DFT results

PbSnS2 (R-3m), In substituting for Sn, 1 in 7
functional: r2SCAN meta-GGA
a-axis lattice constant: 4.159 Å
cell length c: 20.37 Å
mean dopant-site bond length (CN = 6): 2.852 Å
ΔV_atom/V_atom: -0.726 %